InGaZnO<sub>4</sub> (amorphous, low density, 5.24 g/cm³), O atom (bonded to 2 Ga and 1 Zn; 2.91 Å from the defect) at an O vacancy with one H 2.5 Å away (charge -1; as H on metal; the missing O was bonded to 2 In and 2 Zn; the metals nearest to the vacant site are In at 1.7 Å, Zn at 1.8 Å, In at 2.1 Å, Zn at 2.3 Å and Ga at 3.4 Å)
functional: DFT-r2SCAN
remark: not checked against measurements; a learned potential made the glass; it may ionize in a larger cell; metals trap two of the electrons, and in HSE06 such forms are almost never as stable as charge +1; without the cell's charged background, about 0.2 eV higher per unit of positive charge; with the core hole its sign may differ
initial-state O 1s binding-energy shift (relative to its element's mean in the defect-free film): -0.85 eV
initial-state O 1s binding-energy shift (relative to the same atom without the defect): -0.24 eV

non-crystalline In–Ga–Zn oxide with [In]:[Ga]:[Zn] = 5:1:6, Zn atom (bonded to 4 O; 3.98 Å from the defect) at interstitial H (charge -1; as a hydroxyl; nearest metals Zn at 2.4 Å, Zn at 2.4 Å, Zn at 2.4 Å, Ga at 2.6 Å and In at 2.7 Å)
functional: DFT-r2SCAN
remark: not checked against measurements; a learned potential made the glass; it may ionize in a larger cell; metals trap two of the electrons, and in HSE06 such forms are almost never as stable as charge +1; includes a lasting rearrangement of the glass; without the cell's charged background, about 0.2 eV higher per unit of positive charge; with the core hole its sign may differ
initial-state Zn 1s binding-energy shift (relative to its element's mean in the defect-free film): 0.10 eV
initial-state Zn 1s binding-energy shift (relative to the same atom without the defect): -0.04 eV

amorphous In-Ga-Zn oxide (In:Ga:Zn = 1:3:6), O atom (neighbours Ga at 1.83 Å (which has 4 O), Zn at 1.92 Å (4 O), Zn at 1.93 Å (4 O)), defect-free, quenched sample 8, 1 eV broadening, energy scale calibrated to ZnO's measured peak
functional: r²SCAN with a full core hole
remark: not checked against measurements; a learned potential made the glass
peak cross-section of the O K-edge absorption (1st of 3 peaks): 1.16 Mb
peak cross-section of the O K-edge absorption (2nd of 3 peaks): 0.92 Mb
peak cross-section of the O K-edge absorption (3rd of 3 peaks): 0.41 Mb

gallium zinc oxide (amorphous, 2 Ga per 1 Zn), Zn atom (bonded to 5 O at 1.93 to 2.37 Å), sample 8, generated by quenching, no defect introduced
functional: DFT-r2SCAN
remark: such values missed their lab check; a learned potential made the glass
quadrupole coupling C_Q of ⁶⁷Zn: 31.6 MHz
field-gradient asymmetry η: 0.27

freestanding Hf<sub>0.5</sub>Zr<sub>0.5</sub>O<sub>2</sub> membrane with (100) faces and 6 cation layers, derived from the centrosymmetric Pbcn polymorph, Miller indices referred to a 4.9 × 5.7 × 5.2 Å cell, alternating Hf and Zr planes, 1 O each replaced by 2 F per surface per 30 Å² cell
functional: r²SCAN+rVV10
remark: not checked against measurements
spacing between cation layers 1 and 2 (counted from the surface, mean of both faces): 2.472 Å
spacing between cation layers 2 and 3 (counted from the surface, mean of both faces): 2.479 Å
spacing between cation layers 3 and 4 (counted from the surface, mean of both faces): 2.470 Å

Cl loss from Si<sub>2</sub>Cl<sub>6</sub>* to give SiCl<sub>2</sub>SiCl<sub>3</sub>* and Cl* on the Si-terminated (111) facet of NiSi<sub>2</sub> already carrying 15.6 Si adatoms per nm², surface cell area 1.15 nm²
functional: harmonic transition-state theory on optB88-vdW//rev-vdW-DF2
remark: the same calculation in rev-vdW-DF2 missed its lab check on clean surfaces' barriers; may be too fast, as any rise to the separated fragments isn't counted
log10 of the forward rate constant in s⁻¹ (200 °C): 6.1
log10 of the forward rate constant in s⁻¹ (300 °C): 7.2
log10 of the forward rate constant in s⁻¹ (400 °C): 8.0
log10 of the reaction probability per collision from the gas (300 °C): -5.0

Ru on the Al site at the Σ3 (111)[1-10] symmetric tilt grain boundary of CsCl-type NiAl, with 1.76 solute atoms per square nanometre
functional: r²SCAN + Landauer transport
remark: this method missed its lab check on pure metals' clean boundaries; may not be converged
specific resistance added to the clean boundary's: 0.317 fΩ m²
specific resistance: 1.02 fΩ m²
mean electron reflection probability: 52.3 %
Landauer conductance per area: 0.5146 ×10¹⁵ S/m²

pristine TiN (100) facet, surface Ti atom (bonded to 5 N and H; 0.2 Å below the adsorbate-free surface's top heavy atom) beside the adsorbed product of the step Ta(NtBu)(NEt2)3 → Ta(NtBu)(NEt2)2* + NEt2*, areal coverage of 0.86 per square nanometer
functional: r²SCAN+rVV10
remark: the product may have lower forms
shortest bond length Ti-N: 2.01 Å
longest bond length Ti-N: 2.14 Å
bond length Ti-H: 2.17 Å

clean GaP(110) slab, etch step (*P)2(*PH)GaCl → the surface without it + GaCl(g) (GaCl leaving; once the site has reacted with 1 HCl), 1.25 nm² surface cell
functional: r²SCAN+rVV10
remark: a structure isn't fully relaxed; it's only for a move to another site; its electronic state is in doubt; the saddle may be that of another motion
Ga-P distance at the transition state (a bond that the reaction breaks, shortest of 3): 2.94 Å
Ga-P distance at the transition state (a bond that the reaction breaks, longest of 3): 5.16 Å
lower bound on the transition state's imaginary frequency: 186 cm-1

α-quartz silicon dioxide, Mg dopant on a Si site next to a F dopant on an O site, total spin moment of 1 μB in the +2 charge state and 0 μB in the +1 charge state
functional: HISS
remark: it has rearranged away from the named sites; such barriers missed their lab check, and real ones can be far lower
classical capture barrier from the configuration-coordinate curves (hole capture at charge +1): 0.04 eV
Marcus capture barrier (hole capture at charge +1): 0.04 eV

interstitial H near the interface of Hf0.5Zr0.5O2/SiO2 on Si(001), 2.3 Å into the amorphous Hf0.5Zr0.5O2 from interface 2, the first interface of SiO2 with Hf0.5Zr0.5O2, bonded to 1 O at charge +1, bonded to 2 Hf at charge -1
functional: HISS
remark: one site in one model; shallow levels aren't counted; includes a wider rearrangement of the stack
stable charge with the Fermi level at the VBM of Si: 1 e
stable charge with the Fermi level at the CBM of Si: -1 e

bare cubic TaN(100), distorted, C atom (bonded to 3 H and N; one of 3 alike) of intact adsorbed NMe3, coverage 0.65 per nm²
functional: PBEsol ΔSCF on r²SCAN+rVV10 geometries
remark: not checked against measurements; the thin slab distorts; the surface is metastable, as it has a lower form; the slab is probably too thin, so it may be 0.4 eV off; the hole is probably overscreened in this small cell
core-level C 1s binding-energy shift (relative to C bonded to 3 H and N in gaseous NMe3, after adding the adsorbate-free surface's work function): -1.18 eV